1. (110)-oriented Mo with a (2×1) superstructure of O in threefold hollows (one O per two surface Mo atoms), reaction MoO2Cl2 → MoO2Cl* + Cl* at a full inhibitor layer of aniline (bound by aniline → C6H6N* + ½ H2; 3.9 per nm²), less one molecule per cell,, 1.82 nm² cell: rev-vdW-DF2//r²SCAN+rVV10 (remark: not checked against measurements; a higher saddle may lie on the way; the inhibitors move aside, over an unknown barrier) energy of the transition state with respect to the separated reactants -0.18 eV, energy barrier with respect to the adsorbed state 1.43 eV, ΔE_TS, inhibited minus uninhibited surface, each at its best site 1.52 eV
2. a-HfO₂ (6.7 OH/nm²), reaction [C2H2N3]* + HfCl4 → Cl* + [C2H2N3]HfCl3* at a full inhibitor layer of 1,2,4-triazole (bound by triazole + OH* → C2H2N3* + H2O; 4.2 per nm²), 1.19 nm² cell: optB88-vdW//r²SCAN+rVV10 (remark: not checked against measurements; from a constrained structure, not a true saddle; one patch of a glass that a learned potential made) energy of the transition state with respect to the separated reactants -1.05 eV, energy barrier with respect to the adsorbed state 0.39 eV
3. a-SiO₂ (4.1 OH/nm²), reaction O-H* + RuCpEt(CO)2 → O-RuEt(CO)2* + CpH (RuCpEt(CO)2 = dicarbonyl(cyclopentadienyl)(ethyl)ruthenium) at a full inhibitor layer of bis(dimethylamino)dimethylsilane (bound by SiMe2(NMe2)2 + H* → SiC4H12N* + C2H7N; 2.1 per nm²), less one molecule per cell,, 1.45 nm² cell: r²SCAN+rVV10 (remark: not checked against measurements; one patch of a glass that a learned potential made; the reference layer relaxed to a lower form; the slab has a lower form) energy of the transition state with respect to the separated reactants 1.38 eV, energy barrier with respect to the adsorbed state 2.15 eV, ΔE_TS, inhibited minus uninhibited surface, each at its best site 0.89 eV, reaction energy to the adsorbed products, relative to the separated reactants 0.89 eV, E(separated products) − E(separated reactants) 0.68 eV
4. bare Cu(111), reaction Co(CO)3(NO) → Co(CO)3* + NO* at a full inhibitor layer of butanethiol (bound by BuSH → C4H9S* + ½ H2; 6.1 per nm²), 1.48 nm² cell: optB88-vdW//r²SCAN+rVV10 (remark: not checked against measurements; from a constrained structure, not a true saddle; the inhibitors move aside, over an unknown barrier) energy of the transition state with respect to the separated reactants 3.23 eV, energy barrier with respect to the adsorbed state 3.68 eV, ΔE_TS, inhibited minus uninhibited surface, each at its best site 3.47 eV
5. bare W(110), reaction AlMe2(OiPr) → AlC4H10O* + CH3* (AlMe2(OiPr) = isopropoxodimethylaluminium) at a full inhibitor layer of aniline (bound by aniline → C6H6N* + ½ H2; 2.7 per nm²), 1.48 nm² cell: r²SCAN+rVV10 (remark: not checked against measurements; an unconfirmed saddle; the inhibitors move aside, over an unknown barrier; the top may be a constrained point on the way into the layer) energy of the transition state with respect to the separated reactants -0.24 eV, energy barrier with respect to the adsorbed state 1.11 eV, ΔE_TS, inhibited minus uninhibited surface, each at its best site 2.74 eV
6. clean Ru(0001), reaction HfCp2Me2 → C12H15Hf* + H* (by C-H scission; HfCp2Me2 = bis(cyclopentadienyl)dimethylhafnium) at a full inhibitor layer of butanethiol (bound by BuSH → C4H9S* + ½ H2; 5.7 per nm²), less one molecule per cell,, 1.57 nm² cell: optB88-vdW//r²SCAN+rVV10 (remark: not checked against measurements; an unconfirmed saddle; the inhibitors move aside, over an unknown barrier) energy of the transition state with respect to the separated reactants 1.30 eV, energy barrier with respect to the adsorbed state 2.20 eV, ΔE_TS, inhibited minus uninhibited surface, each at its best site 2.27 eV
7. a-Al₂O₃ (7.2 OH/nm²), reaction MoCl5 → MoCl4* + Cl* at a full inhibitor layer of octylphosphonic acid (bound by OctPO3H2 → OctPO3H2*; 4.5 per nm²), 1.11 nm² cell: r²SCAN+rVV10 (remark: not checked against measurements; from a constrained structure, not a true saddle; one patch of a glass that a learned potential made; the reference layer relaxed to a lower form; the slab has a lower form) energy of the transition state with respect to the separated reactants 4.18 eV, energy barrier with respect to the adsorbed state 4.76 eV, ΔE_TS, inhibited minus uninhibited surface, each at its best site 5.94 eV
8. clean (100) surface of TiN, reaction [CH3O]* + Mo(cht)(CO)3 → [CH3O]Mo(cht)(CO)2* + CO (Mo(cht)(CO)3 = tricarbonyl(cycloheptatriene)molybdenum) at a full inhibitor layer of trimethoxy(propyl)silane (bound by Si(nPr)(OMe)3 → SiC5H13O2* + CH3O*; 1.7 per nm²), less one molecule per cell,, 1.78 nm² cell: optB88-vdW//r²SCAN+rVV10 (remark: not checked against measurements; a spectator ligand has slipped on or left its metal; an unconfirmed saddle) energy of the transition state with respect to the separated reactants -0.64 eV, energy barrier with respect to the adsorbed state 1.17 eV
9. a-Si₃N₄ with an areal density of 4.3 per nm² for NH₂ and 4.3 per nm² for NH, reaction N-H* + Ru(tmm)(CO)3 → N-Ru(CO)3(tmm·H)* (Ru(tmm)(CO)3 = tricarbonyl(trimethylenemethane)ruthenium) at a full inhibitor layer of 1,2-ethanedithiol (bound by ethanedithiol + NH2* → C2H5S2* + NH3; 3.4 per nm²), less one molecule per cell,, 1.16 nm² cell: HSE06-D3(BJ)//r²SCAN+rVV10 (remark: not checked against measurements; from a constrained structure, not a true saddle; its edge-sharing tetrahedra may be unusually reactive; one patch of a glass that a learned potential made; the reference layer relaxed to a lower form; the slab has a lower form; the true top may be higher) energy of the transition state with respect to the separated reactants 0.63 eV, ΔE_TS, inhibited minus uninhibited surface, each at its best site 0.28 eV